Computed values

Within r²SCAN, ScCo3B2 (P6/mmm) is found to have a Curie Weiss temperature of 78 K. CoNi4Ru (C2/m) was studied in r²SCAN, where its states at the Fermi level per eV per atom of its element (Co 3d) equals 0.53, its states at the Fermi level per eV per atom of its element (Ni 3d) equals 0.60 and its states at the Fermi level per eV per atom of its element (Ru 4d) equals 0.72. Within r²SCAN, Sc5Co2Au (I4/mcm) is found to have a resistivity times mean free path along worst axis of 42.4 ×10⁻¹⁶ Ω m². Within r²SCAN, AlAsTe (Pca21) is found to have a nearest neighbours (Al–As) of 2.56 Å and a nearest neighbours (As–Te) of 2.59 Å.